DFT results

(001) α-FeSi2 surface, 15.3-Å-thick slab
functional: LDA
mean density of states in a window of roughly ±0.2 eV centred on E_F: 0.492 states/eV per atom

ClOPu (No. 129)
functional: PBEsol
remark: doubtful
mean density of states in a window of roughly ±0.2 eV centred on E_F: 2.075 states/eV per atom
spin polarization around the Fermi energy: 100 %

(11-20) C2N2NbTa3 surface (No. 187), 4.5-Å-thick slab
functional: HSE03
mean density of states in a window of roughly ±0.2 eV centred on E_F: 0.605 states/eV per atom

Zr2PdAl (P4/mmm), (110) surface, 8.5 Å film
functional: PBEsol
mean density of states in a window of roughly ±0.2 eV centred on E_F: 1.017 states/eV per atom

(010) Ni2Si2TaTi surface (No. 38), 5.9-Å-thick slab
functional: HSE06
mean density of states in a window of roughly ±0.2 eV centred on E_F: 0.476 states/eV per atom

Ta2MoGa (P4/mmm), (110) surface, 4.7 Å film
functional: rMS-RPBEl
mean density of states in a window of roughly ±0.2 eV centred on E_F: 0.822 states/eV per atom

CuMo (No. 123)
functional: HSE06
mean density of states in a window of roughly ±0.2 eV centred on E_F: 0.595 states/eV per atom
mean Fermi velocity ⟨v_F⟩: 6.596 10⁵ m/s

AlMnTe4 (No. 10), 2D sheet, layer count 1
functional: rev-vdW-DF2
remark: doubtful
mean density of states in a window of roughly ±0.2 eV centred on E_F: 0.415 states/eV per atom

(100) AlBaSi2Zn surface (No. 119), 8.9-Å-thick slab
functional: r2SCAN
mean density of states in a window of roughly ±0.2 eV centred on E_F: 0.253 states/eV per atom

(101) NiRu4Zr5 surface (No. 123), 9.5-Å-thick slab
functional: LDA
remark: doubtful
mean density of states in a window of roughly ±0.2 eV centred on E_F: 0.819 states/eV per atom

Cu4Ni3 (No. 12)
functional: PBEsol
mean density of states in a window of roughly ±0.2 eV centred on E_F: 0.809 states/eV per atom

(100) Fe3N2 surface (No. 62), 5.7-Å-thick slab
functional: PBEsol
remark: doubtful
mean density of states in a window of roughly ±0.2 eV centred on E_F: 0.727 states/eV per atom
spin polarization around the Fermi energy: -8.83 %
maximum atom-resolved spin moment: 1.528 μ_B

Y3Sn7 (Cmmm), (100) surface, 8.7 Å film
functional: LDA
mean density of states in a window of roughly ±0.2 eV centred on E_F: 0.376 states/eV per atom

(100) Co2NiPd surface (No. 119), 3.6-Å-thick slab
functional: BLYP
mean density of states in a window of roughly ±0.2 eV centred on E_F: 1.419 states/eV per atom
maximum atom-resolved spin moment: 1.933 μ_B

(11-20) Cu2NiSr surface (No. 160), 8.2-Å-thick slab
functional: MS1
mean density of states in a window of roughly ±0.2 eV centred on E_F: 0.464 states/eV per atom

Ag5Cu, (010) film, about 8 Å thick ({11-20} on the underlying hexagonal axes), with Au for the outermost Ag
functional: BEEF-vdW
mean density of states in a window of roughly ±0.2 eV centred on E_F: 0.279 states/eV per atom

(100) Al2GaV5 surface (No. 139), 5.5-Å-thick slab
functional: HSE06
mean density of states in a window of roughly ±0.2 eV centred on E_F: 0.621 states/eV per atom

(001) MoNb3Ru surface (No. 63), 9.0-Å-thick slab
functional: r2SCAN
mean density of states in a window of roughly ±0.2 eV centred on E_F: 0.759 states/eV per atom

NbVB (I4/mmm), (100) surface, 4.9 Å film
functional: PBEsol
mean density of states in a window of roughly ±0.2 eV centred on E_F: 1.053 states/eV per atom

Ta8Nb5 (P-1), (100) surface, 15.7 Å film
functional: r2SCAN
mean density of states in a window of roughly ±0.2 eV centred on E_F: 1.220 states/eV per atom

NTi2 (No. 162)
functional: HSE06
mean density of states in a window of roughly ±0.2 eV centred on E_F: 0.519 states/eV per atom

AgFeY3, (010)-oriented film, around 8 Å in thickness, indices relative to the ordered structure's axes, outermost Ag exchanged for Zn
functional: HSE06
mean density of states in a window of roughly ±0.2 eV centred on E_F: 0.750 states/eV per atom

(101) MgPd3Sc2 surface (No. 123), 9.3-Å-thick slab
functional: HSE06
mean density of states in a window of roughly ±0.2 eV centred on E_F: 0.444 states/eV per atom

(110) CuMg2Sc3 surface (No. 123), 6.9-Å-thick slab
functional: r2SCAN
remark: doubtful
mean density of states in a window of roughly ±0.2 eV centred on E_F: 1.075 states/eV per atom